Computed values

HSE06 on r2SCAN geometries predicts that a Zn atom (bonded to 5 O; 3.34 Å from the defect) at interstitial H (charge -1; as H on metal; nearest metals Zn at 1.8 Å, In at 1.9 Å, Zn at 2.7 Å, Ga at 2.7 Å and In at 2.8 Å) in low-density amorphous InGaZnO4 (5.24 g/cm³) (remark: such values missed their lab check; a learned potential made the glass; usually not the lowest form at this charge; includes a lasting rearrangement of the glass) has a C_Q (e²qQ/h) of ⁶⁷Zn of 18.3 MHz.